Computed values

compound  symmetry  system  functional  result
Fe3Ge  Fm-3m  Ag substituting for Fe (next to 4 Fe and 4 Ge), 8.33% Ag  PBEsol+DMFT  long-time d-shell moment in the paramagnet (maximum over sites) 2.370 μ_B; max. instantaneous d moment 2.617 μ_B
AgMnSe2  #164  -  PBEsol+DMFT  long-time d-shell moment in the paramagnet (maximum over sites) 4.044 μ_B; max. instantaneous d moment 4.152 μ_B
TiCrMnAl  F-43m  (110) surface, 8.4 Å film  PBEsol+DMFT  long-time d-shell moment in the paramagnet (maximum over sites) 3.547 μ_B; max. instantaneous d moment 3.785 μ_B
Ni4Bi2Sb2AsP3  P1  -  PBEsol+DMFT  long-time d-shell moment in the paramagnet (maximum over sites) 0.032 μ_B; max. instantaneous d moment 1.022 μ_B; quasi-particle mass in units of the bare band mass 1.102
MnFe2Pd3Ni3  R32  -  PBEsol+DMFT  long-time d-shell moment in the paramagnet (maximum over sites) 3.824 μ_B; max. instantaneous d moment 3.931 μ_B
Ti4Nb4Ir  #139  -  PBEsol+DMFT  long-time d-shell moment in the paramagnet (maximum over sites) 0.172 μ_B; max. instantaneous d moment 1.752 μ_B; quasi-particle mass in units of the bare band mass 1.152
Ba2VS4  #139  -  PBEsol+DMFT  long-time d-shell moment in the paramagnet (maximum over sites) 0.821 μ_B; max. instantaneous d moment 1.905 μ_B; quasi-particle mass in units of the bare band mass 1.728
RhAg2F8  C2/m  (100) surface, 9.6 Å film  PBEsol+DMFT  long-time d-shell moment in the paramagnet (maximum over sites) 0.899 μ_B; max. instantaneous d moment 1.423 μ_B; quasi-particle mass in units of the bare band mass 1.373